Calculated properties

Zr3Zn4Si2 (P-62m) was studied in PET-OMAD-S (machine-learned potential), where its Voigt–Reuss–Hill shear modulus equals 46.98 GPa, its Young's modulus (Voigt–Reuss–Hill average) equals 124.6 GPa, its C11 equals 158.9 GPa, its C12 equals 77.65 GPa, its C13 equals 115.6 GPa and its C33 equals 154.0 GPa.

Within revTPSS, InGa3Al4As8 (C2) is found to have a conduction-band effective mass of 0.09 mₑ.